Calculated properties

At the rev-vdW-DF2 level, HCOO* → CO₂* + H* on Ir(111) precovered with 13.6 F/nm² (periodic surface cell of 1.03 square nanometres) (remark: the barrier may be too high, as the path starts above the reactants' lowest state; the saddle is mainly another motion than the bond's breaking) shows a r(C···H) of the scissile bond in the transition structure of 1.10 angstrom, a ν‡ (magnitude of the imaginary frequency, fixed slab) of 121 cm-1, a net QTAIM charge on the adsorbate in the transition state of -0.16 e and a ZPE correction to Ea,fwd of -0.09 eV.

According to transition-state theory on PBE0-D3(BJ), the gas-phase reaction LaCp3 + HF → LaCp2F + CpH (remark: not checked against measurements; the saddle lies below the separated products; the reactants first form a complex; the barrier from the reactants' complex may be much higher) has a decadic logarithm of the rate per molecule (s⁻¹) at T = 200 °C with 100 Pa of the co-reactant of 5.6, a decadic logarithm of the rate per molecule (s⁻¹) at T = 300 °C with 100 Pa of the co-reactant of 5.2 and a decadic logarithm of the rate per molecule (s⁻¹) at T = 400 °C with 100 Pa of the co-reactant of 5.0.

At the DFT-HSE06 level, N on O's site in β-Ga2O3 [C2/m] (charge 0, spin 1/2, on the O site with 3 Ga at a mean 1.87 Å, about Cs symmetry) shows a net spin magnetization summed over all Ga sites of -0.01 electrons, a net spin magnetization summed over all N sites of 0.89 electrons and a net spin magnetization summed over all O sites of 0.12 electrons.

According to DFT (LDA), r-TiO₂ (rutile phase) ((101) film at +0.5% biaxial strain, space group P21/c, the ideal rutile cell's axes) (remark: the same calculation in PBEsol on the r2SCAN+rVV10 structure missed its lab check) has an aa component of the electronic dielectric tensor of 7.40, a high-frequency dielectric constant along b of 7.42 and an ε∞ along c of 8.91.

At the DFT-r2SCAN level, an In atom (bonded to 5 O; 3.78 Å from the defect) at an O vacancy holding one H (charge -1; as H on metal; the missing O was bonded to 2 In and 1 Ga; nearest metals In at 1.4 Å, In at 1.8 Å, Ga at 2.3 Å, Zn at 3.4 Å and Zn at 3.4 Å) in amorphous In-Ga-Zn oxide (In:Ga:Zn = 1:3:2) (remark: such values missed their lab check, which had only other elements; a learned potential made the glass; metals trap two of the electrons, and in HSE06 such forms are almost never as stable as charge +1) shows a quadrupole coupling constant C_Q of ¹¹⁵In of 224 MHz and a quadrupole asymmetry parameter η of 0.25.

At the harmonic transition-state theory on optB88-vdW//rev-vdW-DF2 level, the reaction CuCl* → Cu* + Cl* on Al-terminated θ-CuAl2(001) precovered with 15.7 Al per nm² (periodic surface cell of 1.46 square nanometres) (remark: the same calculation in rev-vdW-DF2 missed its lab check on clean surfaces' barriers; the surface itself rearranges) shows a log₁₀ of the surface reaction probability per collision from the gas phase at 300 °C of 0.0.

According to HSE06-D3(BJ)//r2SCAN+rVV10 with a ωB97M-V cluster correction, the etch step (*Ge)2(*SiH)Ge(OH) + H2O(g) → (*Ge)(*SiH)Ge(OH)2 + *GeH (H2O breaking the Ge-Ge back bond) on dimerized Si₀.₅Ge₀.₅(100)-(2×1) with all dimer atoms singly capped by hydrogen (lateral cell size: 1.22 nm²) (remark: not checked against measurements; one random arrangement of the alloy) has an adsorption energy of the pre-reaction complex (negative if exothermic) of -0.47 eV and a ΔE (separated reactants → product) of 0.38 eV.

At the r2SCAN with HSE06 band edges level, Zr_La in hexagonal La₂O₃ (optimal growth conditions for doping, Zr at -0.11 eV and La at -0.48 eV on a chemical-potential scale where the pure elements are 0) (remark: a lower state may be missing; not checked against measurements) shows a formation energy (charge +1, Fermi level at VBM) of -3.20 eV and a formation energy (EF = Eg/2) of -0.56 eV.